RuAg2Cl6 (space group P-1) / r2SCAN+rVV10 / nearest neighbours (Ru–Cl) 2.32 Å / nearest neighbours (Ag–Cl) 2.55 Å
Ni5O12As2 (space group C2) / r2SCAN+U / hole mass (at 2° from the normal to the ab plane) 4.8 m_e / hole mass (at 2° from a) 13 m_e / hole mass (along b) 14 m_e
Ga3Au2Mg2 (space group C2/m) / r2SCAN / mean Bader basin volume (Mg) 6.8 Å³ / mean Bader basin volume (Au) 29.4 Å³ / mean Bader basin volume (Ga) 18.5 Å³
OsAgCl5 (space group C2/c) / r2SCAN+rVV10 / volume 23.3 Å³ per atom
In3NaCl4 (space group Pmn2_1) / r2SCAN+rVV10 / mean Bader charge (Na) 0.89 e / mean Bader charge (In) 0.73 e / mean Bader charge (Cl) -0.77 e
Zn8PdIr2 (space group Immm) / r2SCAN / mean Bader charge (Ir) -1.13 e / mean Bader charge (Pd) -0.65 e / mean Bader charge (Zn) 0.36 e
Ag2HgGeTe2Se2 (space group C2) / r2SCAN+rVV10 / hole mass (at 21° from the normal to the ab plane) 0.33 m_e / hole mass (along b) 0.67 m_e / hole mass (at 21° from a) 1.6 m_e
LaC6N9 (space group Cmcm) / r2SCAN shifted to the HSE06 gap / refractive index at 589 nm (along a) 2.21 / refractive index at 589 nm (along b) 1.58 / refractive index at 589 nm (along c) 1.62
CrW4Ta (space group P4/mmm) / r2SCAN / interband ε2 (0.5 eV) 30 / interband ε2 (0.75 eV) 28 / interband ε2 (1 eV) 37 / interband ε2 (1.25 eV) 39 / interband ε2 (1.5 eV) 36 / interband ε2 (2 eV) 24
Au3Ca8As2 (space group Cmmm) / r2SCAN / mean interband ε2 from 800 to 2500 nm 21
AlZn2Ni9 (space group P4/mmm) / r2SCAN / field gradient Vzz (Zn) 0.20 ×10²¹ V/m² / field gradient's asymmetry (Zn) 0.00 / quadrupole coupling size (Zn) 0.598 MHz / highest NQR line (Zn) 0.179 MHz / field gradient Vzz (Al) -0.18 ×10²¹ V/m² / field gradient's asymmetry (Al) 0.00
Ag2CuAsSe4 (space group I-4) / r2SCAN+rVV10 / quadrupole coupling size (As) 4.02 MHz / highest NQR line (As) 2.01 MHz / field gradient Vzz (Se) 43.1 ×10²¹ V/m² / field gradient's asymmetry (Se) 0.07
HfBaSeS2 (space group P4/mmm) / r2SCAN+rVV10 shifted to the HSE06 gap / refractive index at long wavelengths 2.84 / electronic permittivity 8.09 / refractive index at 589 nm 3.44 / birefringence at long wavelengths 0.005 / birefringence at 589 nm 0.042 / onset of direct absorption at 1 per μm 1.68 eV
Ca3Au2Sb2 (space group C2/m) / r2SCAN+rVV10 / states at the Fermi level per eV per atom of its element (Ca 3d) 0.23 / states at the Fermi level per eV per atom of its element (Au 5d) 0.055 / states at the Fermi level per eV per atom of its element (Sb 5s) 0.021 / states at the Fermi level per eV per atom of its element (Sb 5p) 0.47
Hf2NbGe (space group P4/mmm) / r2SCAN / permittivity at 633 nm (ε1) 3.9 / permittivity at 633 nm (ε2) 21
CaYPd (space group I4mm) / r2SCAN / formation energy -0.51 eV per atom